r2SCAN ΔSCF gives Pd on Zr's site in monoclinic ZrO2 (P21/c) (charge -2, atom: Zr with 7 O at 1.96 to 2.30 Å, 4.1 Å from the defect) (remark: such values missed their lab check, which had only other elements) a Zr 3d core-level binding energy shift from the defect-free crystal of -0.67 eV, an initial-state Zr 3d binding-energy shift with respect to the pristine crystal of -0.64 eV and a core-hole screening component of the zirconium 3d XPS chemical shift vs. the defect-free crystal of -0.03 eV.